* ordered Sc0.25Al0.75N [Amm2], 4 GPa: PBEsol on HSE06 bands with spin–orbit coupling directionally averaged electron mobility at 300 K 352.6 cm²/(V s)